Calculated properties

PBEsol run on Mg2Au4Sn (C2/m) finished: lattice parameter a = 8.478 Å, lattice parameter b = 4.473 Å, c-axis length = 14.00 Å
r²SCAN run on Ca3Pt4Ga4 (I-42m), neutral vacant Ca site (site 2 of 2), 33-atom supercell, referenced to the pure elements finished: ΔE_f = 2.6 eV
r²SCAN run on SrAg5 (F-43m), neutral vacant Ag site (6-fold site), 24-atom host supercell finished: density of electronic states g(E) within roughly 0.4 eV on either side of the Fermi level = 0.365 states/eV per atom
HSE06 run on Sc5NiAg4 (P4/mmm), (1 1 0)-oriented surface, 9.3 Å thick film (remark: doubtful: it includes the strain energy of another functional's geometry) finished: specific surface energy = 1.2 J m⁻²
PBEsol run on MgBeSe2 (I-42d) finished: formation energy per atom = -1.0 eV atom⁻¹
SCAN+rVV10 run on Ca3Co2O6 (R-3c), Co-site Ir (site 1 of 2), 1 of 8 replaced finished: net spin magnetic moment per cell = 12 μ_B, largest on-site spin moment = 2.911 μ_B
HSEsol run on Zr6Zn5In (Immm), (0 0 1)-oriented surface, 19.6 Å thick film (remark: doubtful: it includes the strain energy of another functional's geometry) finished: specific surface energy = 2.0 J m⁻²
r2SCAN+rVV10 run on HfZr3Ir4Ni4 (Cm) finished: volume per atom = 16 Å³ per atom
vdW-DF3-opt1 run on Cu2SiSe4 (I-42m), (1 0 1)-oriented surface, 9.5 Å thick film (remark: doubtful: it includes the strain energy of another functional's geometry) finished: specific surface energy = 0.4 J m⁻²
r2SCAN+SOC run on Ta2NbP (Cmcm), (0 1 0)-oriented surface, 14.4 Å thick film finished: density of electronic states g(E) within roughly 0.2 eV on either side of the Fermi level = 0.633 states/eV per atom
LDA run on Pd2Al (Pnma), (0 0 1)-oriented surface, 3.9 Å thick film (remark: doubtful) finished: density of electronic states g(E) within roughly 0.2 eV on either side of the Fermi level = 0.516 states/eV per atom
mBEEF run on InAl2As3 (P1) finished: calculated largest energy gap near the Fermi level = 1.485 eV, calculated occupied-unoccupied gap = 1.485 eV
HISS run on Ta5W (Cmmm), (0 1 0)-oriented surface, 13.8 Å thick film finished: calculated E_g = 0.0 eV
optB86b-vdW run on In3Al2Sb5 (R3m), (11-20) surface, 9.0 Å film (remark: doubtful: it includes the strain energy of another functional's geometry) finished: specific surface energy = 0.5 J m⁻²
PBEsol run on Ba3Zn4Ga2 (C2/m), Zn-site Cd (next to 2 Ga and 1 Zn), 1 of 12 replaced finished: ΔE_sub = -0.1 eV
MACE-MPA-0 (machine-learned potential) run on TiVAl2 (P4/mmm), neutral vacant vanadium site, 36-atom supercell, referenced to the pure elements finished: ΔE_f = 1.4 eV